formula & symmetry & case & theory & longest O bond length in the first coordination shell [Å] & strain component in the direction normal to (001) [%] \\
\hline
HfZrO4 & Pc & +0.5% biaxial strain in the (001) plane & PBEsol & 2.251 & -0.351 \\